Calculated properties

Ag6ZnGa (space group P4/mmm, tetragonal), point defect Cd_Ga, on 1 of 4 sublattice sites; r²SCAN+SOC; energy of substitution -0.26 eV
elpasolite Rb2NaAlF6 (space group Fm-3m), V substituting for Al, 1 in 4; DFT-PBEsol; net spin magnetization integrated over the cell 2 μ_B; maximum site-projected spin moment 1.798 μ_B
SnGe3SeSTe2 (space group Pm, monoclinic); DFT-PBEsol; alloy formation enthalpy from the R3m parent compounds SnGe3Se2Te2 and SnGe3S2Te2 4.738 meV atom⁻¹
(100) Sr2In3Bi2 surface (space group C2/m, monoclinic), 11.2 Å thick; rVV10; vacuum work function 3.82 eV
Y8P3Te4Se (space group R-3m), Zr substituting for Y (next to 3 P and 3 Te), 1 in 16; r²SCAN+SOC (remark: doubtful: it includes the strain energy of another functional's geometry); energy of substitution 1.24 eV
RhAgTe4 (space group P2/m, monoclinic), point defect Sb_Ag, on 1 of 4 sublattice sites; DFT-r2SCAN; energy of substitution 0.14 eV
α-copper indium diselenide, point defect Li_In, on 1 of 10 sublattice sites; DFT-PBEsol; computed HOMO-LUMO energy gap ΔEHL 0.000 eV
SrCuSn2 (space group Cmcm), (001) surface, 9.0 Å film; DFT-HSE06 (remark: doubtful: it includes the strain energy of another functional's geometry); surface energy γ 0.67 J/m^2
4Hb-TaSe2 (space group P63/mmc), V substituting for Ta (site 2 of 2), 25% V; HSE06+D3(BJ); mean density of states in a window of roughly ±0.4 eV centred on EF 0.303 states/eV per atom; maximum site-projected spin moment 1.390 μ_B
MgCd2Hg2O5 (space group C2/m, monoclinic); MACE-MPA-0 (machine-learned potential); bulk modulus B0 105 GPa
(110) PdAsO4 surface (space group I41md, tetragonal), 9.2 Å thick; DFT-HSE06; ionization potential 8.03 eV
(001) FrVTe2 surface (space group C2/c, monoclinic), 11.3 Å thick; r²SCAN+D3(BJ); maximum site-projected spin moment 2.215 μ_B
(001) Ni2Cu surface (space group C2/c, monoclinic), 10.1 Å thick; DFT-r2SCAN; net magnetization 0.43 Bohr magnetons per atom
(010) TaPd2 surface (space group Immm, orthorhombic), 7.7 Å thick; DFT-r2SCAN; vacuum work function 4.47 eV
Rb2MnCu2Te4, (110)-oriented film, thickness ≈ 8 Å, indices referred to the ordered cell; DFT-r2SCAN (remark: doubtful); mean density of states in a window of roughly ±0.2 eV centred on EF 0.324 states/eV per atom; spin polarization P close to the Fermi level 52.70 %
(010) BaO3 surface (space group Aea2, orthorhombic), 10.7 Å thick; DFT-PBEsol; electron affinity χ 2.04 eV
Ca5Mg4Y (space group P4/mmm, tetragonal), neutral point defect v_Y, 40-atom supercell; DFT-r2SCAN; average outward relaxation of the first-neighbor shell around the defect -0.060 Å; max. displacement of host atoms 0.610 Å
Cd2HgZn2Te5 (space group Cm, monoclinic), neutral point defect v_Zn (site 1 of 2), 30-atom supercell, referenced to the pure elements; DFT-r2SCAN; formation energy 2.41 eV
CoSb2-type iridium pernitride, point defect Cl_N (site 2 of 2), on 1 of 32 sublattice sites; v2-sregTM; computed HOMO-LUMO energy gap ΔEHL 0.044 eV
(110) Heusler ScPd2Al surface (space group Fm-3m, cubic), 6.7 Å thick; DFT-r2SCAN; mean nearest-neighbour distance 2.662 Å; geometric slab thickness excluding atomic radii 4.704 Å; shortest interatomic contact 2.584 Å
(110) La2InGa surface (space group Fm-3m, cubic), 10.8 Å thick; v2-sregTM; mean density of states in a window of roughly ±0.2 eV centred on EF 0.793 states/eV per atom
Cd2ZnSSe2 (space group Cmc21), (110) surface, 12.4 Å film; DFT-HSE06; computed Eg 1.84 eV
(101) TiZn surface (space group P4/mmm, tetragonal), 18.0 Å thick; DFT-HSE06 (remark: doubtful: it includes the strain energy of another functional's geometry); surface energy γ 1.99 J/m^2
SrSe2 (space group C2/c, monoclinic); DFT-HSE06; computed maximum bandgap in the neighbourhood of the Fermi energy 1.505 eV; computed HOMO-LUMO energy gap ΔEHL 1.505 eV
M-gadolinium niobate, point defect Cu_Nb, doped with 25% copper; PBEsol+U; net spin magnetization integrated over the cell 28 μ_B; maximum site-projected spin moment 6.852 μ_B
Hf2Ir (space group I4/mmm, tetragonal); MACE-MPA-0 (machine-learned potential); formation energy per atom -0.66 eV/atom
Y4RuPt3 (space group P4/mmm, tetragonal), neutral point defect v_Pt (site 2 of 2), 32-atom supercell, referenced to the pure elements; r²SCAN+SOC (remark: doubtful: it includes the strain energy of another functional's geometry); formation energy 2.24 eV
PdAuBi6 (space group R-3, rhombohedral); DFT-PBEsol; elastic stiffness coefficient c33 77.62 GPa; elastic stiffness coefficient c44 15.98 GPa; νH 0.412; polycrystalline P-wave velocity 2.695 km/s; S-wave velocity of the polycrystalline material 1.040 km/s; Debye temperature from elastic wave velocities 116.4 K
(110) VNi2Zn surface (space group P4/mmm, tetragonal), 3.6 Å thick; DFT-HSE06 (remark: doubtful: it includes the strain energy of another functional's geometry); surface energy γ 2.19 J/m^2
Mg2SSe (space group Pmmn), (100) surface, 5.6 Å film; DFT (LDA); ionization potential 4.84 eV
Ag2GeS2Te (space group Imm2, orthorhombic); DFT-HSE06; computed minimum direct energy gap 0.995 eV
Zr5Sn3Si (space group P63/mcm, hexagonal), neutral point defect v_Sn, 36-atom supercell, referenced to the pure elements; DFT-HSE06 (remark: doubtful: it includes the strain energy of another functional's geometry); formation energy 4.12 eV